Pb2ZrTiO6 [R3m], interstitial Cl by DD-RSH-CAM (remark: this charge state isn't settled) → Cl–Ti nearest-neighbour bond length for charge -1 2.44 angstrom